* MnPdP (P-62m, No. 189): r2SCAN ΔE_f -0.49 eV per atom
* Mg4In5 (I4/mmm, No. 139): r2SCAN ΔE_f -0.08 eV per atom
* HfTi3Al3 (P6_3/m, No. 176): r2SCAN ΔE_f -0.36 eV per atom
* PbGeTe2 (R-3m): r2SCAN+rVV10 ΔE_f -0.23 eV per atom
* Na2CoSe2 (Ibam, No. 72): r2SCAN ΔE_f -0.91 eV per atom
* Sc2Cr3Si4 (P2_1/c, No. 14): r2SCAN ΔE_f -0.53 eV per atom
* ScRh4Ge2 (Pnma, No. 62): r2SCAN ΔE_f -0.79 eV per atom
* KFeGe2O6 (C2/c, No. 15): r2SCAN+U ΔE_f -1.92 eV per atom
* Ra2BiI (R-3m, No. 166): r2SCAN+rVV10 ΔE_f -1.47 eV per atom
* Nb6Mo5Ge (Immm, No. 71): r2SCAN ΔE_f -0.16 eV per atom
* Y2NiOs3 (R-3m, No. 166): r2SCAN ΔE_f -0.36 eV per atom
* Pd8P (I4/mmm, No. 139): r2SCAN ΔE_f -0.08 eV per atom
* La2NiRh4Sn3 (P-4m2): r2SCAN ΔE_f -0.66 eV per atom
* Zn8GaAl2 (C2/m): r2SCAN ΔE_f 0.05 eV per atom
* SrCo2(AsO4)2 (R-3, No. 148): r2SCAN+U ΔE_f -1.82 eV per atom
* Mg3HfPt4 (Pmma, No. 51): r2SCAN ΔE_f -1.00 eV per atom
* Sr3Pd6In2 (Im-3m, No. 229): r2SCAN ΔE_f -0.67 eV per atom
* PdAuO2 (P6_3/mmc, No. 194): r2SCAN ΔE_f -0.31 eV per atom
* ZrPd9In2 (P4/mmm): r2SCAN ΔE_f -0.63 eV per atom
* Fe2Ga (Pnma, No. 62): r2SCAN ΔE_f -0.10 eV per atom
* CoP2O7 (P2_1, No. 4): r2SCAN+U ΔE_f -1.88 eV per atom
* Ag2Au5Zn3 (C2/c): r2SCAN ΔE_f -0.15 eV per atom
* ordered YAu2Ga1.5Al0.5 (P-4m2, No. 115): r2SCAN ΔE_f -0.70 eV per atom
* PdGa2Al (Cmcm): r2SCAN ΔE_f -0.36 eV per atom